First-principles data

Formula  Space group  Case  Theory  Magnetization M [μB per atom]
MnFeGe (manganese iron germanide)  P6₃/mmc  +4.5% shear deformation between [11̄00] and [0001]  DFT (PBEsol)  0.9